First-principles data

r2SCAN run on V_O–2H complex near the a-Al2O3/bixbyite In2O3(001) interface, z = 5.2 Å into amorphous Al2O3, with z = 0 at interface 1 (remark: one site in one model; the passivant doesn't stay bonded at the defect; includes a wider rearrangement of the stack; the same calculation in HSE06 missed its lab check) finished: +4/+2 ionization level above the VBM of bixbyite In2O3 = 1.54 eV